DFT results

zinc-blende SiGe (#216), +2.4% biaxial strain in the (110) plane
functional: r2SCAN
min. optical phonon freq. at Γ (imag. as negative): 394.3 cm^-1

fluorite-type PtSn2 (Fm-3m), -2.4% biaxial strain in the (001) plane
functional: PBEsol
min. optical phonon freq. at Γ (imag. as negative): 134.9 cm^-1

TiTaC2 (#123), +2% uniaxial strain along [100], other dimensions held
functional: MACE-MPA-0 (machine-learned potential)
min. optical phonon freq. at Γ (imag. as negative): 181.7 cm^-1

ZrAlN (#157)
functional: MACE-MPA-0 (machine-learned potential)
min. optical phonon freq. at Γ (imag. as negative): 115.4 cm^-1

YNi4Al (#187)
functional: SevenNet-0 (machine-learned potential)
min. optical phonon freq. at Γ (imag. as negative): 55.03 cm^-1

Ge3Si (#166), +1.5% biaxial strain in the (0001) plane
functional: PBE
min. optical phonon freq. at Γ (imag. as negative): 53.70 cm^-1

NbBi (#109), +0.8% biaxial strain in the (001) plane
functional: PET-MAD-S 1.6 (machine-learned potential)
min. optical phonon freq. at Γ (imag. as negative): 93.59 cm^-1

HfSn2GeO8 (Pm)
functional: PBEsol
min. optical phonon freq. at Γ (imag. as negative): 44.08 cm^-1

wurtzite InN (P63mc), +2% biaxial strain in the (0001) plane
functional: GFN1-xTB (tight binding)
min. optical phonon freq. at Γ (imag. as negative): 67.37 cm^-1

Pb2NCl (#166)
functional: LDA
min. optical phonon freq. at Γ (imag. as negative): 55.48 cm^-1

SrSnSe3 (P63/mmc)
functional: MACE-MPA-0 (machine-learned potential)
min. optical phonon freq. at Γ (imag. as negative): -69.33 cm^-1

In3SbAs2 (#156)
functional: PBE
min. optical phonon freq. at Γ (imag. as negative): 33.24 cm^-1

hexagonal NiSb, +2% uniaxial strain along [0001], other dimensions held
functional: PBEsol
min. optical phonon freq. at Γ (imag. as negative): 131.7 cm^-1

trigonal Se (#154), -2.4% biaxial strain in the (0001) plane
functional: optB88-vdW
min. optical phonon freq. at Γ (imag. as negative): 117.8 cm^-1

rutile TiO2 (#136)
functional: PBEsol
remark: doubtful
min. optical phonon freq. at Γ (imag. as negative): 82.84 cm^-1

4H-SnS2 (#186)
functional: PBE+D3(BJ)
min. optical phonon freq. at Γ (imag. as negative): 29.68 cm^-1
average high-frequency dielectric constant: 7.888
polarization-averaged long-wavelength refractive index: 2.808
experimental value: SnS2 (P-3m1): electronic permittivity = 7.6 (in the basal plane, infrared reflectivity), refractive index = 2.85 (in the basal plane)